First-principles data

Q: What does WC give for Cs₄InCuAs₂ (C2/m) (remark: doubtful: it includes the strain energy of another functional's geometry)?
A: The ΔEf is -0.30 eV per atom.

Task: estimate the SOGGA result for Ti₃NbC₃ (Cmcm).
Answer: ΔEf -0.78 eV per atom

Q: What does MACE-MPA-0 (machine-learned potential) give for CsK₃S₂ (Ibam)?
A: The ΔEf is -1.04 eV per atom.

Task: estimate the HSE06 result for Zr2Ir2SnAl (P-6m2) (remark: doubtful: it includes the strain energy of another functional's geometry).
Answer: ΔEf -0.84 eV per atom